Calculated properties

Calculations on adsorption structure of NH2 on bare, non-hydroxylated α-MoO3(010) (intact molecule, surface coverage 0.77 nm^-2) with r2SCAN+rVV10 yield a shortest bond from adsorbate N to surface Mo of 2.08 angstrom, a shortest bond from adsorbate N to surface O of 1.37 angstrom and a largest adsorption-induced change in N-H bond length of -0.006 angstrom.
Calculations on gaseous GeEtCl (name: chloro(ethyl)germanium) with binary-encounter-Bethe (BEB) theory on Hartree-Fock orbitals with an ωB97M-V threshold (remark: not checked against measurements) yield a total cross section for ionization by electron impact at 70 eV of 12.3 Å², a total cross section for ionization by electron impact at 100 eV of 11.7 Å², a total cross section for ionization by electron impact at 200 eV of 8.93 Å², a total cross section for ionization by electron impact at 500 eV of 5.07 Å² and a total cross section for ionization by electron impact at 1000 eV of 3.03 Å².
Calculations on the reaction Si-CH3 + NH3 → Si-NH2 + CH4 of one molecule with one Si-CH3 bond in hydrogenated amorphous silicon carbide (SiC:H) with 42% H (modelled as Si40C44H60) (at one 1.89 Å bond picked as typical, with the attacked Si bonded to 4 C, and the leaving C to 3 H and 1 Si at angles of 111°, 111° and 112° to the bond) with r2SCAN+rVV10 (remark: this method missed its lab check on reaction energies; the glass is a bond-switching model) yield a ΔG_rxn (25 °C, gas-phase byproduct, each gas at 1 bar) of -0.70 eV, a ΔG_rxn (400 °C, gas-phase byproduct, each gas at 1 bar) of -0.64 eV and a ΔG_rxn (900 °C, gas-phase byproduct, each gas at 1 bar) of -0.57 eV.
With ωB97M-V/SMD//B3LYP-D4 with no outer waters and a literature proton hydration energy, we obtain for H⁺ release on reaction of aqueous [OsO4(OH)]⁻ with H2O to form [OsO4(OH)2]²⁻ (remark: this method missed its lab check; the method's mean absolute error on like measurements is 4.1 log units) an acid ionization constant (pK_a) at 25 °C of 21.9 and a Δ_rG° at 25 °C of 125.2 kJ/mol.
With harmonic transition-state theory on RPBE//rev-vdW-DF2, we obtain for the surface reaction AlH3F* → AlH3* + F* on the Al-terminated γ-TiAl(110) surface (remark: a bond is so stretched that an adsorbate may be little more than its pieces; the barrier may be far too high, as the path may not begin at the reactant's lowest pose) a log10(k_1/s⁻¹), forward step, T = 200 °C of 3.8, a log10(k_1/s⁻¹), forward step, T = 300 °C of 5.4 and a log10(k_1/s⁻¹), forward step, T = 400 °C of 6.5.
Calculations on an isolated pair of neutral C and Xe atoms (lowest electronic state found, the interaction energy over the bare nuclei's repulsion) with scalar-relativistic r2SCAN (remark: not checked against measurements) yield an interatomic screening function at 1 Å separation of 0.0153, an interatomic screening function at 1.1 Å separation of 0.0110, an interatomic screening function at 1.2 Å separation of 0.00771, an interatomic screening function at 1.3 Å separation of 0.00532, an interatomic screening function at 1.4 Å separation of 0.00361 and an interatomic screening function at 1.5 Å separation of 0.00242.
With scalar-relativistic r2SCAN, we obtain for an isolated system of one neutral nitrogen atom and one neutral bismuth atom (lowest state found, impact parameter b = 0, vs. E_cm) (remark: not checked against measurements; lacks spin-orbit coupling, which matters here) a distance of closest approach at 1 eV of 1.560 angstrom, a distance of closest approach at 3 eV of 1.501 angstrom, a distance of closest approach at 10 eV of 1.372 angstrom, a distance of closest approach at 30 eV of 1.194 angstrom, a distance of closest approach at 100 eV of 0.944 angstrom and a distance of closest approach at 300 eV of 0.711 angstrom.
With LAK on r2SCAN geometries, we obtain for an O atom (bonded to 1 In, 1 Ga and 1 Zn; 2.79 Å from the defect) at an O vacancy holding one H (charge +1; as H on metal; the missing O was bonded to 2 Ga and 2 Zn; nearest metals Ga at 1.8 Å, Ga at 1.9 Å, Zn at 2.6 Å, Zn at 3.3 Å and Zn at 3.6 Å) in amorphous InGaZnO4 of low density (5.24 g/cm³) (remark: such values missed their lab check; a learned potential made the glass) an oxygen-17 quadrupolar coupling C_Q of -5.07 MHz.
With ωB97X-D3(BJ), we obtain for gaseous AlF3(OMe2) (name: (dimethyl ether)trifluoroaluminium) a ZPVE of 2.478 eV.
With r2SCAN+rVV10, we obtain for wurtzite AlN with Be on 16.7% of the cation sites and Ti on 16.7% of the cation sites (stress-free, one quasi-random Al32Be8Ti8N48 cell) (remark: this method missed its lab check) an ε_∞,⊥ of 5.08 and an ε∞ (E ∥ c) of 5.41.
Calculations on adsorbed CH3NH2 on ε-TaN(10-11) (N termination) with optB88-vdW//rev-vdW-DF2 (remark: the same calculation in rev-vdW-DF2 missed its lab check) yield an energy of adsorption (negative = exothermic) of -1.93 eV and an energy of formation from CH4(g), NH3(g) and H2(g) of -0.91 eV.
With transition-state theory on ωB97M-V//r2SCAN+rVV10, we obtain for the reaction PCl3 → PCl2* + Cl* (opening one of the surface's Si-O bonds) on dried amorphous SiO2, with strained, exposed Si and 1.4 free OH per nm² (1.45 nm² cell, gas at 10 Pa) (remark: r2SCAN+rVV10 missed its lab check on sticking probabilities; one patch of a glass that a learned potential made; the slab has a lower form) an activation energy for reaction out of the adsorbed state from the Arrhenius equation at 250 °C of 0.64 eV, a log10 of the first-order rate constant for reaction of the adsorbed species, in s⁻¹, at 250 °C of 5.3, a log10(k_−1/s⁻¹) for the reverse step at 250 °C of -2.8 and a log10(r_fwd / s⁻¹) per site at 250 °C, reverse reaction neglected of -1.2.
With r²SCAN, we obtain for a hydrogen interstitial paired with a hydrogen interstitial (H_i–H_i) in cubic yttria (net charge 0 e) (remark: such values missed their lab check, which had only other elements) an initial-state Y 3d core-level binding energy shift relative to the pristine crystal for an atom 1.0 Å from the defect center of -0.01 eV, an initial-state Y 3d core-level binding energy shift relative to the pristine crystal for an atom 3.1 Å from the defect center of -0.01 eV, an initial-state Y 3d BE shift vs. pristine bulk (one atom at 3.8 Å from the defect center, lower-valued of 2 distinct environments there) of -0.03 eV, an initial-state chemical shift of the yttrium 3d binding energy, referenced to the perfect lattice, for the atom with the higher value of 2 distinct kinds lying 3.8 Å from the centre of the defect of 0.22 eV, an initial-state Y 3d BE shift vs. pristine bulk (one atom at 4.1 Å from the defect center, lower-valued of 2 distinct environments there) of -0.07 eV and an initial-state chemical shift of the yttrium 3d binding energy, referenced to the perfect lattice, for the atom with the higher value of 2 distinct kinds lying 4.1 Å from the centre of the defect of 0.13 eV.
With r²SCAN, we obtain for an O atom (neighbours Ga at 1.87 Å (which has 4 O), In at 2.11 Å (5 O), In at 2.22 Å (6 O), In at 2.58 Å (4 O); 2.07 Å from the defect) at an O vacancy (charge 0; the missing O was bonded to 3 In and 1 Ga; nearest metals In at 1.3 Å, Ga at 2.0 Å, In at 2.4 Å, In at 2.5 Å and Zn at 3.1 Å) in a-In–Ga–Zn–O with cation ratio In:Ga:Zn = 1:2:1 (remark: not checked against measurements; a learned potential made the glass; with the core hole its sign may differ) an initial-state oxygen 1s core-electron binding energy minus its mean value in the film without defects of 0.47 eV and an initial-state O 1s core-level shift (CLS) from the same atom's binding energy in the pristine structure of 0.96 eV.
With scalar-relativistic LDA, we obtain for an isolated system of one neutral nickel atom and one neutral platinum atom (lowest electronic state found, relative to the separated-atom limit) (remark: not checked against measurements) a potential energy of interaction with the atoms 0.8 Å apart of 426.2 eV and a potential energy of interaction with the atoms 0.9 Å apart of 250.5 eV.
Calculations on the reaction Mo(Cp)* → Mo* + (Cp)* on Si-terminated tetragonal MoSi2(112) with rev-vdW-DF2 (remark: this method missed its lab check; a much lower path may exist) yield a reaction barrier measured from the adsorbed reactant of 2.95 eV.
Calculations on the recoil ejection of SiF from the surface of (100) face of silicon, 2×1 reconstructed and covered with one chlorine per dimer atom, after 3.4 chlorine atoms per square nanometer are swapped for fluorine (T = 0 K, supercell area 1.18 nm², one trajectory following a 8.091 eV outward normal recoil of the whole SiF species, with its Si atom 1.93 Å deeper than the topmost atom and 3 Si–Si bonds to the surface) with r2SCAN molecular dynamics yield a strongest force attracting the SiF species back towards the surface of 4.79 eV/Å, a SiF rise at max. force of 1.18 angstrom, a SiF exit angle relative to the normal as it clears the surface of 27 degrees, an E_∥ of SiF as it clears the surface of 0.13 eV, an internal (rotational + vibrational) kinetic energy of the ejected SiF as it comes clear of 0.12 eV and an E_kin of the slab at the instant the ejected SiF clears the surface of 0.67 eV.
With rev-vdW-DF2, we obtain for *Ta(CH3)3Cl2 → *Ta(CH3)3Cl + *Cl on Al3Ta(110) (Al-terminated) (remark: this method missed its lab check; an adsorbed state has a lower form, perhaps behind a barrier) a reaction barrier measured from the adsorbed reactant of 0.26 eV.
With r²SCAN, we obtain for an O atom (bonded to 2 In and 1 Zn; 1.83 Å from the defect) at interstitial H (charge -1; as a hydroxyl; nearest metals In at 2.5 Å, In at 2.8 Å, In at 2.8 Å, Ga at 2.8 Å and Zn at 2.9 Å) in amorphous In-Ga-Zn oxide (In:Ga:Zn = 10:1:1) (remark: not checked against measurements; a learned potential made the glass; it may ionize in a larger cell; metals trap two of the electrons, and in HSE06 such forms are almost never as stable as charge +1; includes a lasting rearrangement of the glass; without the cell's charged background, about 0.2 eV higher per unit of positive charge; with the core hole its sign may differ) an initial-state oxygen 1s core-electron binding energy minus its mean value in the film without defects of -0.04 eV and an initial-state O 1s core-level shift (CLS) from the same atom's binding energy in the pristine structure of 0.19 eV.
With r2SCAN+rVV10, we obtain for the (011) surface of antipolar orthorhombic (Pbca) ZrO2 (long axis a, bare, lowest termination found) (remark: not checked against measurements) a surface energy of 1.95 J/m².
Calculations on a boron vacancy defect (Vac_B) in hexagonal boron nitride (at the measured lattice, charge -3, atom: B with 4 N at 1.50 to 1.66 Å, 2.9 Å from the defect) with HSE06 ΔSCF on r2SCAN geometries (remark: such values missed their lab check, which had only other elements) yield a B 1s core-level shift relative to the perfect crystal of -2.66 eV.
With r2SCAN+rVV10//rev-vdW-DF2, we obtain for CH3CH2CH2(a) → CH3CHCH2(a) + H(a) on the Ru(0001) facet (remark: not checked against measurements) an energy change of the surface reaction, each species adsorbed on its own of -0.60 eV.
Calculations on an isolated system of one neutral germanium atom and one neutral palladium atom (lowest electronic state found, relative to the separated-atom limit) with scalar-relativistic LDA (remark: not checked against measurements) yield a potential energy of interaction with the atoms 0.7 Å apart of 668.1 eV, a potential energy of interaction with the atoms 0.8 Å apart of 408.0 eV, a potential energy of interaction with the atoms 0.9 Å apart of 255.1 eV, a potential energy of interaction with the atoms 1 Å apart of 159.8 eV, a potential energy of interaction with the atoms 1.1 Å apart of 98.20 eV and a potential energy of interaction with the atoms 1.2 Å apart of 59.28 eV.
Calculations on *TaCl3 → *TaCl2 + *Cl on TaSi2(10-12) (Si-terminated) with r2SCAN+rVV10//rev-vdW-DF2 (remark: the same calculation in rev-vdW-DF2 missed its lab check; the saddle is mainly another motion than the bond's breaking) yield an apparent activation barrier, referenced to the gas-phase reactant of -3.88 eV.